We ran BEEF-vdW on InPt₃Sn₅ [Imm2, #44] and found that its calculated density is 10.02 g/cc, its energy relative to competing phases is -4 meV/atom and its density of states at the Fermi level is 0.37 per eV per atom.
We ran r²SCAN on NSeTa₂ [R3̄m, #166] (spin polarization neglected) and found that its ΔHf is -0.94 eV atom⁻¹.
We ran r²SCAN on the (11-20) surface of Ti5Re3Ru [P3m1] (remark: on (11−20), next to Ti) and found that its r2SCAN E_act for surface dissociation of CH₄ (gas-phase initial state) is 0.33 eV and its ETS for CH₄ dissociation in r2SCAN is 0.33 eV.
When ReRh₃W₂ [P2₁/m, #11] is calculated with r²SCAN, the transport spin polarisation Pt (negative for minority spin) is 0.00 %, the lowest Drude plasma frequency in any crystal direction is 5.00 eV, the largest principal plasma frequency is 5.65 eV, the ρλ product is 9.9 10⁻¹⁶ Ω m², the ρ0λ along the optimal transport axis is 9.1 10⁻¹⁶ Ω m² and the ρ0λ along the worst transport axis is 11.2 10⁻¹⁶ Ω m².
When Co2NiSi [Cmcm] is calculated with r²SCAN, the mean atomic volume is 10.6 Å³/atom.
We ran r²SCAN on InRhZr₄ [P4/mmm, #123] and found that its magnetic moment per atom is 0.00 μ_B/atom.
When Bi₂NiSc₂ [R3m, #160] is calculated with HSE06+D3, the magnetic moment per atom is 0.00 μ_B/atom.
We ran HSE06 on ZnTcO3F3 [Pmn21] and found that its calculated band gap Eg is 3.93 eV.